r2SCAN run on Au2CaY2 (P4/mbm) finished: imaginary part of the interband dielectric function at 0.5 eV = 79, imaginary part of the interband dielectric function at 0.75 eV = 44, imaginary part of the interband dielectric function at 1 eV = 30, imaginary part of the interband dielectric function at 1.25 eV = 30, imaginary part of the interband dielectric function at 1.5 eV = 21, imaginary part of the interband dielectric function at 2 eV = 11
r2SCAN run on YPd2Au (P4/mmm) finished: imaginary part of the interband dielectric function at 3 eV = 18, imaginary part of the interband dielectric function at 5 eV = 8.5
r2SCAN+rVV10 run on marcasite-type platinum dibismuthide finished: imaginary part of the interband dielectric function at 0.5 eV = 32, imaginary part of the interband dielectric function at 0.75 eV = 42, imaginary part of the interband dielectric function at 1 eV = 36, imaginary part of the interband dielectric function at 1.25 eV = 31, imaginary part of the interband dielectric function at 1.5 eV = 32, imaginary part of the interband dielectric function at 2 eV = 30
r2SCAN run on AlMg2Rh (P4mm) finished: imaginary part of the interband dielectric function at 3 eV = 12, imaginary part of the interband dielectric function at 5 eV = 4.8
r2SCAN run on GdAuAl4Ge2 (R-3m) finished: imaginary part of the interband dielectric function at 0.5 eV = 21, imaginary part of the interband dielectric function at 0.75 eV = 14, imaginary part of the interband dielectric function at 1 eV = 9.3, imaginary part of the interband dielectric function at 1.25 eV = 13, imaginary part of the interband dielectric function at 1.5 eV = 15, imaginary part of the interband dielectric function at 2 eV = 19
r2SCAN run on Ni5SbZn2 (I4/mmm) finished: imaginary part of the interband dielectric function at 0.5 eV = 59, imaginary part of the interband dielectric function at 0.75 eV = 44, imaginary part of the interband dielectric function at 1 eV = 35, imaginary part of the interband dielectric function at 1.25 eV = 37, imaginary part of the interband dielectric function at 1.5 eV = 29, imaginary part of the interband dielectric function at 2 eV = 15
r2SCAN run on La3Ag3Ga8 (Immm) finished: imaginary part of the interband dielectric function at 3 eV = 18, imaginary part of the interband dielectric function at 5 eV = 6.4
r2SCAN run on Au4Ga4Mg3 (Immm) finished: imaginary part of the interband dielectric function at 3 eV = 13, imaginary part of the interband dielectric function at 5 eV = 3.6